Simulation summary

Q: What does MS-B86bl give for Hf substituting for Ti in Ti2InN in P63/mmc (1 in 16)?
A: The DOS near E_F (about ±0.4 eV) is 0.498 states/eV per atom.

Task: estimate the mBEEF result for monoclinic Cu2Te in C2/m.
Answer: DOS near E_F (about ±0.4 eV) 0.226 states/eV per atom

Task: estimate the HSE06 result for a neutral vacant hafnium site (VHf) (site 5 of 6) in monoclinic Hf6NbC4N3 in Cm (42-atom supercell) (remark: doubtful: the cells may differ in a second way, such as a distortion that only some of them made, so their differences needn't come from the stated change).
Answer: DOS near E_F (about ±0.4 eV) 0.148 states/eV per atom

Task: estimate the OFR2 result for Ti substituting for Cr in β-Cr2N in P-31m (1 in 18).
Answer: DOS near E_F (about ±0.4 eV) 1.055 states/eV per atom

Q: What does MS0 give for a neutral vacant aluminum site (VAl) (next to 6 Al, 2 Co, 4 Ni and 2 Ru) in orthorhombic Ru3CoNi2Al6 in Amm2 (24-atom supercell)?
A: The DOS near E_F (about ±0.4 eV) is 0.551 states/eV per atom.

Q: What does r²SCAN+SOC give for Hf substituting for Y in YZnNiGe2 in I-4m2 (1 in 5)?
A: The DOS near E_F (about ±0.4 eV) is 0.229 states/eV per atom.

Q: What does r2SCAN give for a neutral Zr-on-Ti antisite in Zr2TiPtSi4 in Pm (32-atom cell)?
A: The DOS near E_F (about ±0.4 eV) is 0.464 states/eV per atom.

Q: What does HSE06 give for a hafnium substitutional on zirconium (HfZr) in B33 ZrAl (1 out of 12)?
A: The DOS near E_F (about ±0.4 eV) is 0.522 states/eV per atom.